At the GGA-PBEsol level, wurtzite AlN (space group P63mc) (-1% uniaxial strain along [0001]) shows a static dielectric constant κ of 8.7. In experiments on unstrained AlN (P63mc), the static permittivity is 8.9.
According to GGA-PBE, rock salt KCl (space group Fm-3m) has a static dielectric constant κ of 5.6. When it is measured, the static permittivity is 4.8 (293 K, 1 MHz to 10 GHz).
At the GGA-PBE level, ordered AlAs0.25P0.75 (space group P-43m) shows a static dielectric constant κ of 10.7.
According to GGA-PBEsol, LiSbTe2 (space group R-3m) (remark: doubtful) has a static dielectric constant κ of 98.5.
According to GGA-PBEsol, GaAl2N3 (space group P3m1) (lattice parameters set to InAl2N3 values) has a static dielectric constant κ of 10.6.
At the GGA-PBE level, AlSb (space group F-43m) (remark: doubtful) shows a static dielectric constant κ of 13.5. When AlSb (F-43m) is measured, the static permittivity is 11 (zincblende).
According to PBE+D3(BJ), AlPS4 (space group P-42c) (+2.4% biaxial strain in the (001) plane, other dimensions held) has a static dielectric constant κ of 6.0.
According to PBE+D3(BJ), SnO (space group Pmn21) (under +1.5% shear between [001] and [100]) has a static dielectric constant κ of 15.1. Experiment gives unstrained SnO (tP4, P4/nmm) a static permittivity of 9.72.
According to GGA-PBEsol, ScAlO3 (space group R3c) (biaxially strained by +3% in the (0001) plane, cell otherwise fixed) has a static dielectric constant κ of 18.6.
At the GGA-PBE level, phenacite-type Ge3N4 (+1.6% [0001] uniaxial strain, lateral dimensions fixed) shows a static dielectric constant κ of 10.4. Experimentally, Ge3N4 (amorphous) has a static permittivity of 8 (film, vapor deposited, average over growth temperatures).
At the LDA level, rutile-type SiO2 shows a static dielectric constant κ of 10.1. Measurements on SiO2 (amorphous, fused silica) find a static permittivity of 3.78.
According to GGA-PBE, InGa2Al3N6 (space group P31m) has a static dielectric constant κ of 10.1.
At the GGA-PBEsol level, brookite TiO2 (space group Pbca) shows a static dielectric constant κ of 63.6. Measurements on it find a static permittivity of 78 (brookite).
According to GGA-PBE, Na4B2O5 (space group C2/c) (biaxially strained by +2% in the (100) plane, cell otherwise fixed) has a static dielectric constant κ of 8.2.
According to PBE+D3(BJ), ordered MoSe1.5Te0.5 (space group P3m1) (+0.75% [0001] uniaxial strain) (remark: doubtful) has a static dielectric constant κ of 16.2.
According to GGA-PBEsol, anti-Ruddlesden-Popper Ca4Sb2O (space group I4/mmm) (biaxially strained by +1.6% in the (001) plane, cell otherwise fixed) (remark: doubtful) has a static dielectric constant κ of 29.1.